Crystal & Case & Theory & Remark & BE(Zn 2p3/2) relative to E$_{vac}$ of the surface prior to adsorption (single-line experimental calibration) [eV] \\
\hline
bare wurtzite ZnO(10-10) & surface Zn atom (bonded to 4 O; 1.1 Å below the adsorbate-free surface's top heavy atom) beside the adsorbed product of the step AlMe2* → AlMe* + Me* (earlier: AlMe3 monomer dissociates at its bond to Me), coverage 0.75 per nm² & r2SCAN ΔSCF on r2SCAN+rVV10 geometries & its lab check passed, but had no case like this; its calibration, in a metal, may not carry over; the product may have lower forms & 1026.49 \\
fluorinated (-111) face of monoclinic-phase HfO$_2$ carrying 18.3 fluorine atoms per square nanometer & Zn atom (bonded to 2 C) of intact adsorbed ZnEt2, coverage 0.76 per nm² & PBEsol ΔSCF on r2SCAN+rVV10 geometries & its lab check passed, but had no case like this; the surface is metastable, as it has a lower form; its calibration, in a metal, may not carry over; a bond of the surface opens & 1028.01 \\
amorphous InGaZnO4 with 6.9 OH per nm² & surface Zn atom (bonded to 3 O, and to C of the adsorbate; 0.7 Å below the adsorbate-free surface's top heavy atom) beside intact adsorbed Pt(MeCp)Me3, coverage 0.86 per nm² & HSE06 ΔSCF on r2SCAN+rVV10 geometries & its lab check passed, but had no case like this; one small patch, and a learned potential made the glass; the surface is metastable, as it has a lower form; partly dissociated, with a bond stretched by over 18%; its calibration, in a metal, may not carry over; a bond of the surface opens & 1026.52 \\